At the DFT-r2SCAN level, Ca₄Pd₂CuAgP₄ in Imm2, orthorhombic shows a density of 4.662 g/cm³, a mean distance to the nearest neighbour of 2.586 Å, a lattice constant a of 4.094 Å, a lattice constant b of 16.35 Å, a lattice constant c of 7.112 Å and a mean distance from Cu to its 3 nearest neighbours of 2.288 Å.
According to DFT (LDA), a sheet of V2MoTe6 in C2/m (2 layers) (remark: doubtful) has a work function of 4.9 eV.
At the B3PW91 level, O substituting for S in Cd3SSeTe in P63mc (1 in 6) (remark: doubtful) shows a computed widest gap near the Fermi level of 0.902 eV.
According to DFT-PBEsol, a Cr_V center in MAX-phase V₂GaC (site fraction 1/16) has a density of states within about 0.4 eV of the Fermi level of 0.579 states/eV per atom.
At the DFT-r2SCAN level, a Sn_Al center in A15 Mo₃Al in Pm3̄n, cubic (site fraction 1/8) shows a density of states within about 0.4 eV of the Fermi level of 0.448 states/eV per atom.
According to BEEF-vdW, Ga substituting for Zn in ScPt6Zn in P4/mmm (1 in 4) has a density of states within about 0.4 eV of the Fermi level of 0.712 states/eV per atom.
At the DFT-PBEsol level, a (001)-oriented Mn₆Co₅Pt surface in Immm, orthorhombic (slab thickness = 12.1 Å) shows a surface energy of 2.8 J/m².
At the SevenNet-l3i5 (machine-learned potential) level, Gd substituting for Nb in Mg3Nb6O11 in P-3m1 (1 in 12) shows a substitution energy of -0.6 eV.
At the HSE12s level, a (001)-oriented Mo₂Rh₂Pt₅ surface in C2/m, monoclinic (slab thickness = 15.6 Å) (remark: doubtful: it includes the strain energy of another functional's geometry) shows a surface energy of 3.1 J/m².
According to DFT-PBEsol, the (010) surface of SrLaAuSTe2 in Cmcm (21.6 Å film) has a surface energy of 0.6 J/m².
At the DFT-HSE06 level, a neutral Heᵢ center in Rb₂Mg₃GeP₄ in C222, orthorhombic (30 atoms/cell) shows a computed widest gap near the Fermi level of 1.715 eV and a computed gap between filled and empty levels of 1.715 eV.
According to DFT (LDA), YSc₃Cu₄ in P4/mmm, tetragonal has a density of states within about 0.4 eV of the Fermi level of 0.850 states/eV per atom.
At the mTASK level, a P_S center (next to 1 Cu and 3 Rh) in Rh₃Cu₃S₈ in R3̄m, rhombohedral (doped with 12.5% phosphorus) shows a density of states within about 0.4 eV of the Fermi level of 0.630 states/eV per atom.
According to DFT-PBEsol, a (110)-oriented Pb₂Sn₂SSe₃ surface in P4mm, tetragonal (slab thickness = 14.9 Å) has an electron affinity of 3.8 eV.
According to r2SCAN+D3(BJ)-ATM, an O_Cl center (site 1 of 2) in KNa₂YCl₆ in R3, rhombohedral (site fraction 1/18) (remark: doubtful: it includes the strain energy of another functional's geometry) has a substitution energy of 2.3 eV.
According to rVV10, a Gd_Hf center in CdI2-type hafnium ditelluride (site fraction 1/9) has a substitution energy of -1.0 eV.
At the PET-OMat-S (machine-learned potential) level, a Se_I center (site 2 of 2) in K₂ScTlI₆ in R3, rhombohedral (site fraction 1/24) shows a substitution energy of 1.3 eV.
According to DFT-PBEsol, CrAl in P4/nmm has a volume of 13 Å³ per atom.
At the DFT-r2SCAN level, Ag₂In₂SeTe₃ in C2, monoclinic shows a lattice constant a of 14.06 Å, a lattice constant b of 6.451 Å and a lattice constant c of 6.410 Å.
At the PET-OMat-S+D3(BJ) (machine-learned potential) level, a neutral V_Ag center in AgBiSBr₂ in Cmcm, orthorhombic (30-atom cell, chemical potentials of the pure elements) shows a formation energy of 0.5 eV.
At the MACE-MPA-0 (machine-learned potential) level, Y₈SnSb₃Te₄ in R3̄m, rhombohedral shows a formation energy of -1.3 eV per atom.
At the r2SCAN+rVV10 level, a (112̄0)-oriented CoCu₂Al₃ surface in P3m1, trigonal (slab thickness = 8.2 Å) (remark: doubtful: it includes the strain energy of another functional's geometry) shows a surface energy of 1.7 J/m².
At the r2SCAN+D3(BJ)-ATM level, a neutral V_O center in LaY₂InO in P4/mmm, tetragonal (30-atom cell, chemical potentials of the pure elements) shows a formation energy of 6.8 eV.
At the BEEF-vdW level, a neutral V_In center in In₂AsBi in P4̄m2, tetragonal (32-atom cell, chemical potentials of the pure elements) (remark: doubtful: it includes the strain energy of another functional's geometry) shows a formation energy of 0.8 eV.